β-Si3N4 [P63/m], interstitial Rh, charge -1 by r2SCAN meta-GGA → avg. Bader charge (2 N sites, 3.0 Å from defect center) -2.32 e, avg. Bader charge (2 Si sites, 3.0 Å from defect center) 3.07 e, Bader partial charge q on one silicon atom lying 3.1 Å from the defect center 3.08 e, avg. Bader charge (2 Si sites, 3.9 Å from defect center) 3.08 e, Bader partial charge q on one nitrogen atom lying 4.2 Å from the defect center -2.30 e